DFT results

MACE-MPA-0 (machine-learned potential) run on PdCu2Ga in P4/mmm finished: lowest Γ-point phonon frequency excluding acoustic modes (imaginary reported as negative) = 113.8 cm⁻¹